Sn3Ge5Si6 in Cm | SG4 | density of states within about 0.4 eV of the Fermi level: 0.107 states/eV per atom
C26H12Br4FeO2S12 in C2/c, +2% biaxial strain in the (001) plane, other dimensions held | r²SCAN+D3(BJ) | density of states within about 0.4 eV of the Fermi level: 0.078 states/eV per atom | spin polarisation near the Fermi level: -15.83 % | largest spin moment on one atom: 3.852 μB
Y6TaO12 in R-3 | PBEsol | density of states within about 0.4 eV of the Fermi level: 0.550 states/eV per atom
TaWMo2Se8 in P-6m2, -3% biaxial strain in the (0001) plane | GFN1-xTB (tight binding) (remark: doubtful: it relaxed to a cell whose proportions differ from the given one's by over 8%) | density of states within about 0.4 eV of the Fermi level: 0.426 states/eV per atom | energy relative to the unstrained cell: 19.50 meV/atom | mean in-plane stress, positive in tension: -5.526 GPa
Y6Rh2Al5GaGe4 in Amm2 | HSE06 | density of states within about 0.4 eV of the Fermi level: 0.224 states/eV per atom
Sn$_3$Si$_5$C$_8$ in #156, at 1 gigapascals | r²SCAN+rVV10 | density of states within about 0.4 eV of the Fermi level: 0.170 states/eV per atom
CrAl$_2$ in #62, spin-unpolarized | PBEsol | density of states within about 0.4 eV of the Fermi level: 0.937 states/eV per atom | energy relative to the ferromagnetic start: 132.8 meV per Cr atom
La$_3$ScAl$_5$Ga$_6$ in #22 | r²SCAN | density of states within about 0.4 eV of the Fermi level: 0.430 states/eV per atom
Pd5AuSn3 in P63/mcm, at 5 GPa | r²SCAN | density of states within about 0.4 eV of the Fermi level: 0.303 states/eV per atom
Au$_4$Sn$_2$BiSb in #69 | PBEsol | density of states within about 0.4 eV of the Fermi level: 0.465 states/eV per atom
orthorhombic Cu2 Hg1 S1 Se3 Sn1 in No. 38 | HSE06 | density of states within about 0.4 eV of the Fermi level: 0.146 states/eV per atom
LiNi$_2$ in #74 | HSE06 | density of states within about 0.4 eV of the Fermi level: 0.191 states/eV per atom | spin polarisation near the Fermi level: 14.49 % | largest spin moment on one atom: 1.028 μB
NTe in #63 | LDA | density of states within about 0.4 eV of the Fermi level: 0.240 states/eV per atom
Ba$_2$ScBiO$_6$ in #123, P4/mmm ordered phase, 33% dissimilar pairs | PBEsol | density of states within about 0.4 eV of the Fermi level: 0.200 states/eV per atom | energy relative to the Fm-3m order: 57.89 meV/atom
NiO (nickelous oxide) in #225 | rev-vdW-DF2+SOC (remark: doubtful) | density of states within about 0.4 eV of the Fermi level: 0.787 states/eV per atom | largest spin moment on one atom: 1.221 μB; vs experiment: ordered moment = 1.81 μB (single crystal, for Ni, spin moment gS, neutron diffraction)
Co$_2$AlSn in #139 | SCAN+rVV10 | density of states within about 0.4 eV of the Fermi level: 0.300 states/eV per atom | spin polarisation near the Fermi level: 15.82 % | largest spin moment on one atom: 0.859 μB